Simulation summary

DFT (PBE) gives MnLi5O3 (P2_1/m) a net magnetic moment μ of 0.00 μ_B/atom.
DFT (PBE) gives MgAu2In (Fm-3m) a net magnetic moment μ of 0.00 μ_B/atom.
DFT (PBE) gives ZrBH (P6_3/mmc) a net magnetic moment μ of 0.00 μ_B/atom.
DFT (r2SCAN) predicts that Cr2TeS2 (P-1) (remark: the magnetic order is undecided) has a net magnetic moment μ of 1.21 μ_B/atom.
r2SCAN+U predicts that CrMgRb2F6 (P4/mbm) (remark: the magnetic order is undecided) has a net magnetic moment μ of 0.40 μ_B/atom.
r2SCAN+U predicts that Mn2TiRuO6 (P1) has a net magnetic moment μ of 0.80 μ_B/atom.
DFT (PBE) gives CsRhAuAs (P4/nmm) a net magnetic moment μ of 0.00 μ_B/atom.
r2SCAN+rVV10 predicts that BiTlCs2Br6 (C2/m) has a net magnetic moment μ of 0.00 μ_B/atom.
DFT (r2SCAN) gives RuNaCs2Cl6 (P-3m1) a net magnetic moment μ of 0.10 μ_B/atom.
hybrid DFT (HSE06) gives LiTaO3 (R-3c) a net magnetic moment μ of 0.00 μ_B/atom.
r2SCAN+rVV10 gives Ca5B3N6 (Im-3m) a net magnetic moment μ of 0.00 μ_B/atom.
DFT (PBEsol) gives Fe3CrB2 (Fmm2) (remark: the magnetic order is undecided) a net magnetic moment μ of 0.00 μ_B/atom.
DFT (r2SCAN) predicts that dititanium monoxide (P-3m1) has a net magnetic moment μ of 0.00 μ_B/atom.
r2SCAN+rVV10 gives MgBaTe2 (P2_1/c) a net magnetic moment μ of 0.00 μ_B/atom.
r2SCAN+U gives VRb3NF5 (I4/m) a net magnetic moment μ of 0.00 μ_B/atom.
r2SCAN+rVV10 predicts that Ta3HfTe2 (P4mm) has a net magnetic moment μ of 0.00 μ_B/atom.
r2SCAN+rVV10 gives SrBaS4 (P4/nbm) a net magnetic moment μ of 0.00 μ_B/atom.
DFT (r2SCAN) gives manganese(II) selenate (Cmcm) a net magnetic moment μ of 0.00 μ_B/atom.
hybrid DFT (HSE06) gives FeRb2F6 (I4/mmm) a net magnetic moment μ of 0.00 μ_B/atom.
r2SCAN+U predicts that V5F12 (C2/m) (remark: the magnetic order is undecided) has a net magnetic moment μ of 0.41 μ_B/atom.
DFT (r2SCAN) gives MoNbGaO7 (R3m) a net magnetic moment μ of 0.00 μ_B/atom.
DFT (r2SCAN) predicts that Pt4Co3Nb (P4/mmm) has a net magnetic moment μ of 0.74 μ_B/atom.
DFT (r2SCAN) predicts that BiBa2I (R-3m) has a net magnetic moment μ of 0.00 μ_B/atom.
r2SCAN+U gives Na2Al2O7B2 (P312) a net magnetic moment μ of 0.00 μ_B/atom.
DFT (r2SCAN) gives MoMg3Li5O8F (P1) a net magnetic moment μ of 0.00 μ_B/atom.
r2SCAN+U gives VMnO4 (C2/m) a net magnetic moment μ of 0.00 μ_B/atom.
DFT (PBE) gives Co3Fe6Ti (Pmmm) a net magnetic moment μ of 1.87 μ_B/atom.
r2SCAN+rVV10 predicts that Bi2Ni (Cmcm) has a net magnetic moment μ of 0.00 μ_B/atom.
DFT (PBE) predicts that manganese ditelluride (Fd-3m) has a net magnetic moment μ of 1.00 μ_B/atom.
DFT (r2SCAN) gives TiZr3S6 (C2/m) a net magnetic moment μ of 0.00 μ_B/atom.
DFT (r2SCAN) gives Hf3Ir2PdAl3 (P-62m) a net magnetic moment μ of 0.00 μ_B/atom.
DFT (PBE) predicts that Co2MnTaAs2 (P2_1/m) has a net magnetic moment μ of 0.00 μ_B/atom.